Simulation summary

r²SCAN+SOC gives Ta5Nb2C7 [R-3m] a N(E) within ~0.4 eV of E$_F$ of 0.312 states/eV per atom.
optB86b-vdW gives orthorhombic WPt$_3$ [Pmmn] a N(E) within ~0.2 eV of E$_F$ of 0.624 states/eV per atom.
PBEsol+DMFT gives Mn replacing Ru (Mn$_{Ru}$) (next to 3 Al, 1 Co, 7 Cu and 3 Ru) in rhombohedral Ru$_2$CoCu$_4$Al [R3m] (1 in every 8 substituted) a largest lasting magnetic moment of any d shell in the paramagnetic regime of 3.412 μ_B and a max. instantaneous d moment of 3.582 μ_B.
PET-OMat-S (machine-learned potential) gives a neutral missing Sc atom (v$_{Sc}$) (8-fold site) in tetragonal Sc$_4$NiCu$_3$ [P4/mmm] (32-atom supercell, referenced to the pure elements) a formation enthalpy of 2.25 eV.